DFT results

Q: What does r²SCAN give for δ-Ni$_3$Ta?
A: The net magnetization is 0.00 Bohr magnetons per atom.

Task: estimate the Boltzmann equation in PET-MAD, on a structure that the potential relaxed and DFT didn't result for lithium beryllium arsenide (LiBeAs) in P6$_3$/mmc, no. 194 (temperature: 300).
Answer: wave-like tunneling fraction of κ$_L$ at 300 K from the Boltzmann transport equation with a machine learning potential 3.50 %, proportion of heat-carrying phonon scattering due to 4-phonon interactions at 300 K (Peierls-Boltzmann equation, machine-learning force field) 22.1 %, κ-weighted median phonon MFP (MLIP, BTE, 300 K) 9.4 nm, MLIP lattice thermal conductivity in the a direction at 300 K from the phonon BTE 6.30 W/mK, lattice thermal conductivity along the b axis at 300 K from the Boltzmann transport equation with a machine-learning potential 6.30 W/mK and lattice thermal conductivity along the c axis at 300 K (BTE, MLIP) 1.72 W/mK

Q: What does r²SCAN give for ordered Ta$_{0.5}$Nb$_{0.5}$N in P-6, no. 174?
A: The square root of the Fermi-surface average of v_F² is 5.89 10⁵ m/s, the a-axis plasma frequency is 2.79 eV, the b-axis plasma energy ħω_p is 2.79 eV and the plasma energy along the c direction is 2.95 eV.

Task: estimate the r²SCAN result for a (100) slab of cesium cobalt platinum telluride (Cs$_2$Co$_2$PtTe$_6$) in P2$_1$/c, no. 14 (nonmagnetic calculation).
Answer: surface energy γ 0.20 J/m2